Simulation summary

compound  symmetry  functional  net magnetization [μB/atom]
ThAs2O7  P63/mmc  DFT-PBE  0.0
V3F8  C2/m  r2SCANh  0.6